| formula | theory | minimum interfacial distance [Å] | interfacial dipole [eV] |
|---|---|---|---|
| monoclinic As2Se3(010) covered by hexagonal Zr(10-11) | r2SCAN+rVV10 | 2.53 | -1.03 |
| cubic FeSi(100) covered by tetragonal Ta2Si(211) | r2SCAN+rVV10 | 2.10 | -0.192 |
| trigonal BaMg2As2(10-11) covered by monoclinic Nb2Se(001) | r2SCAN+rVV10 | 2.73 | 0.418 |
| Fm-3m Au(111) on Pbcm PbO(100) | r2SCAN+rVV10 | 2.91 | 1.33 |
| TiO2(101) [I41/amd] covered by hexagonal LaCu2(0001) | r2SCAN+rVV10 | 2.28 | -2.19 |
| hexagonal WS2(0001) covered by α-Pt2Si(112) | r2SCAN+rVV10 | 2.52 | 0.655 |
| monoclinic Cu2GeSe3(010) covered by L12 NbIr3(110) | r2SCAN+rVV10 | 2.40 | -0.216 |
| rhombohedral LaCuO2(01-12) covered by hexagonal Tm(10-10) | r2SCAN+rVV10 | 2.11 | 1.42 |